Computed values

1. Zr3Ti2Sn3 (space group P63/mcm): r²SCAN shear modulus 61.0 GPa, tensile modulus 156 GPa, Poisson coefficient 0.28, mass per unit volume 7.18 g cm⁻³, bulk modulus 116 GPa, A^U 0.46
2. CaZrZn2 (space group P4/mmm): r²SCAN shear modulus 37.9 GPa, tensile modulus 95.4 GPa, Poisson coefficient 0.26, mass per unit volume 5.20 g cm⁻³, bulk modulus 66.2 GPa, A^U 0.91
3. zirconium titanium copper silicide ZrTiCu2Si4 (space group P4mm): r²SCAN shear modulus 94.0 GPa, tensile modulus 230 GPa, Poisson coefficient 0.22, mass per unit volume 5.41 g cm⁻³, bulk modulus 138 GPa, A^U 0.45
4. ZrTi2Cu (space group P4/mmm): r²SCAN shear modulus 48.5 GPa, tensile modulus 128 GPa, Poisson coefficient 0.32, mass per unit volume 6.05 g cm⁻³, bulk modulus 116 GPa, A^U 1.1
5. tantalum niobium phosphide TaNbP (space group Pnma): r²SCAN shear modulus 99.1 GPa, tensile modulus 258 GPa, Poisson coefficient 0.30, mass per unit volume 10.7 g cm⁻³, bulk modulus 215 GPa, A^U 0.36
6. manganese indium gallium oxide MnInGaO4 (space group Imma): r²SCAN+U shear modulus 70.9 GPa, tensile modulus 187 GPa, Poisson coefficient 0.32, mass per unit volume 6.09 g cm⁻³, bulk modulus 175 GPa, A^U 0.12
7. PdSe (space group R3m): r²SCAN shear modulus 33.2 GPa, tensile modulus 89.7 GPa, Poisson coefficient 0.35, mass per unit volume 8.01 g cm⁻³, bulk modulus 102 GPa, A^U 0.31 [expt.: PdSe (P42/m): density 7.8 g/cm³]
8. CrRhAsO6 (space group P-31c): r²SCAN+U shear modulus 127 GPa, tensile modulus 322 GPa, Poisson coefficient 0.27, mass per unit volume 6.24 g cm⁻³, bulk modulus 229 GPa, A^U 0.34